{"formula": "free-standing (001) slab of polar orthorhombic (Pca21) HfO2 with 3 cation layers", "case": "polarization along c, 1 F⁻ adsorbed on the positive surface and 1 O replaced by F on the negative surface per 26 Å² cell", "xc": "PBEsol on r²SCAN+rVV10 geometries", "remark": "not checked against measurements", "γ_surf (mean of both faces, relative to the crystal and free HF and H2O at 0 K) [J m⁻²]": 1.10, "formation energy relative to bulk monoclinic P21/c and gas-phase HF and H2O at 0 K [meV per cation]": 657.8, "bulk energy difference ΔE, parent phase minus monoclinic (P21/c) phase [meV per cation]": 60.0, "reaction energy per pair of surface charges added to the bare film, consuming HF and releasing H2O (negative = favorable) [eV]": -3.954, "vacuum-level shift on going from the negatively to the positively polarised face [eV]": -1.27}
{"formula": "Fe", "sg": "Im-3m", "case": "in tension along [111], other stresses relaxed", "xc": "PBEsol", "transverse strain ε_[1-10] under an applied tensile strain of 15% [%]": -3.2, "transverse strain ε_[1-10] under an applied tensile strain of 17.5% [%]": -3.7, "transverse strain ε_[1-10] under an applied tensile strain of 20% [%]": -4.1, "transverse strain ε_[1-10] under an applied tensile strain of 22.5% [%]": -4.5}
{"formula": "amorphous InGaZnO_x (In/Ga/Zn molar ratio 1/3/2)", "case": "In atom (neighbours O at 2.04, 2.08, 2.08, 2.24 and 2.25 Å; nearest metal Ga at 3.06 Å; 5.02 Å from the defect) at an O vacancy (charge +1; the missing O was bonded to 3 Ga; nearest metals Ga at 1.7 Å, Ga at 1.8 Å, Ga at 1.9 Å, Zn at 3.5 Å and Zn at 3.5 Å)", "xc": "r2SCAN", "remark": "not checked against measurements; a learned potential made the glass; this method's Ga and In couplings were 30 to 70% too small in two measured radicals; the isotropic part lacks core polarization; this form is never the stable one in HSE06", "isotropic hyperfine constant A_iso of ¹¹⁵In [MHz]": 73.1, "¹¹⁵In A-tensor principal value (smallest by absolute value) [MHz]": 70.5, "¹¹⁵In A-tensor principal value (middle by absolute value) [MHz]": 71.1, "principal value of A(¹¹⁵In) with the largest magnitude [MHz]": 77.7}
{"formula": "Sc5Pd4Si6", "sg": "Immm", "case": "r2SCAN structure, axes a < b < c", "xc": "LAK + Boltzmann transport with a constant mean free path", "remark": "the same calculation in r2SCAN missed its lab check; so anisotropic that a polycrystal's value can lie far from the mean", "weak-field ordinary Hall coefficient at 295 K with the magnetic field along the a axis [×10⁻¹⁰ m³/C]": -9.22, "ordinary Hall effect (OHE) coefficient in a weak b-axis magnetic field at 295 K (negative for electrons) [×10⁻¹⁰ m³/C]": 5.24, "low-field ordinary Hall coefficient RH at 295 K for B ∥ c [×10⁻¹⁰ m³/C]": 12.1, "295 K ordinary Hall coeff. (low field, avg. over directions, − for electrons, + for holes) [×10⁻¹⁰ m³/C]": 2.70}
{"formula": "hydrogen at the Σ3 (111)[1-10] symmetric tilt grain boundary in fcc iridium", "case": "solute coverage of one atom per 0.77 nm²", "xc": "r2SCAN", "remark": "not checked against measurements", "interstitial-solute surface segregation energy, bulk Ir reference, as-cleaved solute position (negative for favorable segregation) [eV]": -1.52}
{"formula": "the reaction SiCH3* → CH3* + Si* on Si-terminated C49-TiSi2(021) (axes a < c < b)", "xc": "RPBE//rev-vdW-DF2", "Ea from the adsorbed reactant [eV]": 1.60}
{"formula": "reaction Rh(Cp)* → Rh(cyclo[CCHCHCHCH])* + H* on Si-terminated MnP-type RhSi(011) (axes b < a < c)", "xc": "optB88-vdW//rev-vdW-DF2", "remark": "the same calculation in rev-vdW-DF2 missed its lab check; the barrier may be too low, as DFT didn't follow the whole path", "Ea from the adsorbed reactant [eV]": 1.70}
{"formula": "gas-phase reaction Mo(NtBu)2(OH)2 → Mo(NtBu)2(OH) + OH", "xc": "PBE0-D3(BJ)", "Mo-O internuclear distance to the outgoing ligand in the undissociated reactant [Å]": 1.909, "total Wiberg-Mayer bond order to the leaving ligand": 0.81, "relaxed force constant of the bond that breaks [N/m]": 353, "total Bader charge of the departing ligand in the reactant complex [e]": -0.57, "ΔE_elec for dissociation into unrelaxed fragments [kJ mol⁻¹]": 453}
{"formula": "theta-Al2O3", "sg": "C2/m", "case": "vacancy of Al next to a vacancy of O, charge 0, spin 1/2, on the Al site with 4 O at a mean 1.77 Å and the O site with 3 Al at a mean 1.83 Å, about Cs symmetry, nucleus: Al with 4 O at 1.73 to 1.80 Å, 3.21 Å from the atom with the most spin", "xc": "DD-PBE0 on HSE06 geometries", "Voronoi spin population of the atom [electrons]": -0.001}
{"formula": "α-cristobalite SiO2(101) with 4.9 single silanols per nm²", "case": "band of the rock of SiH3 bonded to O (2 modes per cell) at the reacting site after the step Hf-O-H* + SiH3(NiPr2) → Hf-O-SiH3* + HNiPr2 (earlier: HfCl4 binds at O-H and loses Cl as HCl, then H2O replaces the grafted group's Cl with OH, releasing HCl (three times)), 1.6 nm² cell", "xc": "rev-vdW-DF2", "remark": "not checked against measurements; the product may have lower forms", "IR intensity per cell with the field normal to the surface [km/mol]": 27}
{"formula": "cubic zinc-blende AlN with 12.5% of the cations substituted by B and 12.5% by Y", "case": "zero external stress, random alloy modelled by one Al36B6Y6N48 SQS", "xc": "r²SCAN+rVV10", "ECN of Al": 3.9, "mean bond length around Al [Å]": 1.898, "ECN of Y": 4.0, "mean bond length around Y [Å]": 2.220, "ECN of B": 3.1, "mean bond length around B [Å]": 1.532}
{"formula": "loss of one H atom from adsorbed CH3C(CH2)CH3 to the Mo(111) surface, leaving CH3C(CH2)CH2* and H*", "xc": "r²SCAN+rVV10//rev-vdW-DF2", "remark": "the same calculation in rev-vdW-DF2 missed its lab check", "Ea from the adsorbed reactant [eV]": 0.21, "transition-state energy referenced to the vapour-phase reactant [eV]": -1.41}